Computed values

formula; symmetry; case; theory; net magnetic moment [μB/atom]
(11-20) CoNi2InSb surface; P-6m2; t_film = 8.2 Å; r2SCAN+rVV10; 0.32
(110) NdIrP surface; I41md; t_film = 4.3 Å; DFT-PBEsol; 1.09
Hf4Mn2Fe3Co3; P-1; -; DFT-PBEsol; 0.61
Co5Si; P4/mmm; (110) surface, 5.4 Å film; DFT (r2SCAN); 1.28